Calculations on a shorted FeCAP made of (001)-oriented Pca21 Hf₀.₅Zr₀.₅O₂ and (111)-oriented, nitrogen-terminated TiN electrodes (8 cation planes thick, ordered alloy, rock-salt TiN strained to fit the film, abrupt single-domain model, polarization counted from cubic fluorite, with 1/2 O removed for each outermost cation at its top interface, at the top electrode) with LDA on r2SCAN+rVV10 geometries (remark: the same calculation in r2SCAN+rVV10 missed its lab check; an electrode reconstructed; includes any change in the interface's bonding) yield a change in electron barrier height on polarisation reversal (pointing away from the electrode minus towards it) of -0.24 eV. Calculations on a short-circuited Mo(110)/Hf₀.₅Zr₀.₅O₂(001)/Mo(110) capacitor with a polar Pca2_1 film (8 cation planes thick, ordered alloy, bcc Mo strained to fit the film, abrupt single-domain model, polarization counted from cubic fluorite, with Nb in place of the metal of the electrode's first plane at its top interface, at the bottom electrode) with TASK on r2SCAN+rVV10 geometries (remark: the same calculation in r2SCAN+rVV10 missed its lab check; includes any change in the interface's bonding) yield a change in electron barrier height on polarisation reversal (pointing away from the electrode minus towards it) of -0.07 eV. Calculations on a shorted FeCAP made of (001)-oriented Pca21 Hf₀.₅Zr₀.₅O₂ and (111)-oriented, tantalum-terminated TaN electrodes (8 cation planes thick, ordered alloy, rock-salt TaN strained to fit the film, abrupt single-domain model, polarization counted from cubic fluorite, with 1/2 O added and 1/2 H added for each outermost cation at its top interface, at the top electrode) with PBEsol on r2SCAN+rVV10 geometries (remark: the same calculation in r2SCAN+rVV10 missed its lab check; an electrode reconstructed; a band edge may be pinned at the Fermi level; includes any change in the interface's bonding) yield a change in electron barrier height on polarisation reversal (pointing away from the electrode minus towards it) of -0.91 eV. Calculations on a short-circuited W(110)/Hf₀.₅Zr₀.₅O₂(001)/W(110) capacitor with a polar Pca2_1 film (8 cation planes thick, ordered alloy, bcc W strained to fit the film, abrupt single-domain model, polarization counted from cubic fluorite, with 1/6 O added for each outermost cation at its top interface, at the top electrode) with LDA on r2SCAN+rVV10 geometries (remark: the same calculation in r2SCAN+rVV10 missed its lab check; includes any change in the interface's bonding) yield a change in electron barrier height on polarisation reversal (pointing away from the electrode minus towards it) of -0.42 eV. Calculations on a shorted thin-film capacitor of wurtzite-structured Al₀.₆₇Sc₀.₃₃N(0001) with Ti-terminated TiN(111) as top and bottom electrodes (8 cation planes thick, ordered alloy with zigzag chains of the rarer cation, rock-salt TiN strained to fit the film, abrupt single-domain model, with Ta in place of the metal of the electrode's first plane at its top interface, at the top electrode) with PBEsol with a finer k-mesh on r2SCAN+rVV10 geometries (remark: the same calculation in r2SCAN+rVV10 missed its lab check; the electrode is strained by up to 5.6%; an electrode reconstructed; includes any change in the interface's bonding) yield a change in electron barrier height on polarisation reversal (pointing away from the electrode minus towards it) of -0.79 eV. With PBEsol on r2SCAN+rVV10 geometries, we obtain for a short-circuited W(110)/ZrO₂(001)/W(110) capacitor with a polar Pca2_1 film (8 cation planes thick, bcc W strained to fit the film, abrupt single-domain model, polarization counted from cubic fluorite, with 1/2 O removed for each outermost cation at its top interface, at the bottom electrode) (remark: the same calculation in r2SCAN+rVV10 missed its lab check; includes any change in the interface's bonding) a change in electron barrier height on polarisation reversal (pointing away from the electrode minus towards it) of -0.34 eV. With LDA on r2SCAN+rVV10 geometries, we obtain for a shorted FeCAP made of (001)-oriented Pca21 HfO₂ and (111)-oriented, titanium-terminated TiN electrodes (8 cation planes thick, rock-salt TiN strained to fit the film, abrupt single-domain model, polarization counted from cubic fluorite, with 1 O added for each outermost cation at its top interface, at the top electrode) (remark: the same calculation in r2SCAN+rVV10 missed its lab check; includes any change in the interface's bonding) a change in electron barrier height on polarisation reversal (pointing away from the electrode minus towards it) of 0.59 eV. Calculations on a shorted capacitor of polar (Pca21) ZrO2 (001) between Ni-ended NiSi2(001) electrodes (8 cation planes thick, fluorite-type NiSi2 strained to fit the film, abrupt single-domain model, polarization counted from cubic fluorite) with RPBE on r2SCAN+rVV10 geometries (remark: the same calculation in r2SCAN+rVV10 missed its lab check; the electrode is strained by up to 5.8%; includes any change in the interface's bonding) yield a change in electron barrier height on polarisation reversal (pointing away from the electrode minus towards it) of -0.57 eV.